Computed values

| formula | symmetry | system | method | remark | result |
|---|---|---|---|---|---|
| TiNbGeSi$_3$ (100) | No. 5 | slab thickness = 4.2 Å | GGA-PBE | - | average DOS within approximately ±0.2 eV of the Fermi level 0.482 states/eV per atom |
| CoNi$_2$Si$_6$ (001) | No. 71 | slab thickness = 22.6 Å | GGA-PBEsol | - | average DOS within approximately ±0.2 eV of the Fermi level 0.160 states/eV per atom |
| ZrTiSi$_2$ | No. 11 | - | PET-MAD-S 1.6 (machine-learned potential) | without LO-TO splitting | top zone-centre optical mode 420 cm⁻¹ |
| LiC6 | Cmmm | - | GGA-PBE | - | lattice constant a 4.326 Å; cell parameter along the b axis 7.494 Å; c-axis lattice parameter 3.747 Å |
| VWSi$_4$ (010) | No. 65 | slab thickness = 15.6 Å | r²SCAN | - | WF 4.4 eV |
| SnSi$_7$C$_4$Ge$_4$ | No. 156 | Ga substitutional on Si (site 4 of 7), 14.3% Ga doping | GGA-PBEsol | - | lattice constant a 3.522 Å; c-axis lattice parameter 24.24 Å; average nearest-neighbor distance at the 3-coordinate dopant site 2.086 Å; change in average atomic volume 1.802 % |
| CoNiAl2 | Pmm2 | (110) surface, 6.5 Å film | GGA-PBE | - | surface energy γ 1.3 J/m² |
| BN | No. 187 | neutral Li in an interstitial position, supercell size: 48 atoms | LDA | doubtful: the moment doesn't fit the electron count, so bands are partly filled on this k-mesh | net spin magnetisation per cell 0.724 μ_B; maximum spin magnetic moment on a single atom 0.050 μ_B |
| As$_2$Se$_3$ | No. 14 | 2D sheet, 2 layers thick | r2SCAN+rVV10 | - | valence band maximum below the vacuum level 5.3 eV |
| In$_2$GaAl$_2$P$_5$ | No. 8 | - | GGA-PBEsol | - | average nearest-neighbor distance around In (CN = 4) 2.502 Å |
| Zr3Ti2C5 | C2/m | neutral Zr vacancy (site 1 of 2), 30-atom cell, from the pure elements | GGA-PBE | - | energy of formation 8.7 eV |
| NbTa$_3$O$_8$ | No. 12 | - | LAK | - | average DOS within approximately ±0.4 eV of the Fermi level 0.368 states/eV per atom |